Calculated properties

AlNi8Zr3 (Cm, no. 8), scandium dopant on a zirconium site (next to 1 Al, 12 Ni and 3 Zr), sublattice concentration 1/9 | DFT (r2SCAN) | density of states within about 0.4 eV of the Fermi level 0.717 states/eV per atom
Na3B20 (Cmmm, no. 65) | hybrid DFT (HSE06) | density of states within about 0.4 eV of the Fermi level 0.070 states/eV per atom
Cu5NiPt2 (Pbam, no. 55) | rVV10 | density of states within about 0.4 eV of the Fermi level 0.780 states/eV per atom
IrRu7Si8 (Fmmm, no. 69), neutral antisite iridium on the silicon sublattice (next to 8 Ru), 32 atoms/cell | mBEEF (remark: doubtful) | density of states within about 0.4 eV of the Fermi level 0.355 states/eV per atom
GaCoRuTa (F-43m, no. 216), neutral antisite cobalt on the gallium sublattice, 32 atoms/cell | MS-PBEl | density of states within about 0.4 eV of the Fermi level 0.380 states/eV per atom | spin polarisation near the Fermi level 77.67 % | net spin moment of the cell 10 μB | largest spin moment on one atom 2.067 μB
Ir8Mg5CdSi2 (Amm2) | HSE12s | density of states within about 0.4 eV of the Fermi level 0.229 states/eV per atom | energy of mixing from Ir4Cd3Si and Ir4Mg3Si in the I4/mmm structure -11.27 meV/atom
V2La2SrBaO8 (Amm2, no. 38) | WC | density of states within about 0.4 eV of the Fermi level 0.303 states/eV per atom | spin polarisation near the Fermi level 79.00 % | largest spin moment on one atom 1.678 μB
In2AlMnBa (P4/mmm, no. 123) | hybrid DFT (HSE06) | density of states within about 0.4 eV of the Fermi level 0.345 states/eV per atom | shear modulus (Hill average) 40.98 GPa | Young's modulus (Hill average) 102.2 GPa | Poisson's ratio (Hill average) 0.246 | longitudinal speed of sound in a polycrystal 4.465 km/s | transverse speed of sound in a polycrystal 2.590 km/s
orthorhombic tungsten diphosphide, lithium dopant on a tungsten site, 12.5% Li-doped | hybrid DFT (HSE06) | density of states within about 0.4 eV of the Fermi level 0.165 states/eV per atom
fluorite-type In2Pt, ruthenium dopant on a platinum site, sublattice concentration 1/8 | optB88-vdW | density of states within about 0.4 eV of the Fermi level 0.430 states/eV per atom
MoTaN (P4/nmm, no. 129), platinum dopant on a molybdenum site, sublattice concentration 1/8 | hybrid DFT (HSE06) | density of states within about 0.4 eV of the Fermi level 0.271 states/eV per atom
Ru2Si (Pnma) | hybrid DFT (HSE06) | density of states within about 0.4 eV of the Fermi level 0.506 states/eV per atom
MoTiSi2C4 (P3m1, no. 156), neutral antisite carbon on the silicon sublattice (site 2 of 2), 32 atoms/cell | vdW-DF3-opt1 | density of states within about 0.4 eV of the Fermi level 0.371 states/eV per atom
Al2Nb5TiC4 (P3m1, no. 156), tin dopant on a niobium site (site 2 of 5), sublattice concentration 1/20 | r²SCAN+D3(BJ) | density of states within about 0.4 eV of the Fermi level 0.323 states/eV per atom
Rh6BaSi4 (P-6m2, no. 187), lead dopant on a silicon site (9-fold site), sublattice concentration 1/12 | HSE12s | density of states within about 0.4 eV of the Fermi level 0.274 states/eV per atom
Mo2WTaP4 (P3m1, no. 156), antimony dopant on a phosphorus site (next to 3 Mo and 3 Ta), sublattice concentration 1/16 | r²SCAN+SOC | density of states within about 0.4 eV of the Fermi level 0.398 states/eV per atom